Simulation summary

LDA predicts that Ag1 Au2 Sn1 (#187) has an elastic constant C44 of 35.92 GPa.

PBEsol+D3(BJ) gives an Al-for-Sn substitution in Mg2 N4 Si1 Sn1 (#5) (1 in 4) (remark: doubtful: it includes the strain energy of another functional's geometry) a substitution energy of -1.0 eV.

PET-OMAD-S (machine-learned potential) predicts that the (001) facet of indium bismuthide (#129) (9.8 Å film) has a surface energy of 0.2 J/m2.

PBEsol gives the (001) facet of HT-clinoenstatite magnesium metasilicate (4.9 Å film) an electron affinity of 2.4 eV.

PBEsol predicts that the (100) facet of Cd1 Ga2 Pd1 Sr1 (#129) (6.6 Å film) has a work function of 3.6 eV.

PBEsol gives alpha-cristobalite germanium dioxide a lattice constant a of 4.980 Å, a lattice constant c of 7.188 Å, a density of 3.898 g/cm³, a mean distance to the nearest neighbour of 1.754 Å and a shortest distance between two atoms of 1.754 Å. Measurements on it find a = 4.99, c = 7.06 Å (α-cristobalite type). Measurements on GeO2 (α, tetragonal, P42/mnm) find a density of 6.239 g/cm³ (293 K).

PBEsol gives an Ag-for-Cu substitution in Ba2 Cu2 La1 O8 Ta1 (#123) (1 in 4) a lattice constant a of 3.988 Å, a lattice constant c of 11.95 Å, a mean distance from the doped site to its 4 nearest neighbours of 2.104 Å and a change in volume per atom of 1.939 %.

PBEsol gives a (112̄0)-oriented slab of Al1 B1 N2 (about 7 Å thick ({110} on the underlying cubic axes), with As for the outermost Al) an ionization potential of 5.6 eV.

PBEsol predicts that Al4P3As (Cm) has a shortest distance between two atoms of 2.362 Å.

PBEsol gives B20 RuGe (#198) a volume of 14 Å³/atom.

PBE+D3 predicts that the (112̄0) facet of ilmenite-type magnesium metastannate (#148) (7.9 Å film) has an ionization potential of 6.8 eV.

PBEsol predicts that the (001) facet of Nb1 Pt2 (#71) (8.5 Å film) has a mean distance to the nearest neighbour of 2.757 Å, a distance between the film's outermost nuclei of 6.881 Å and a shortest distance between two atoms of 2.751 Å.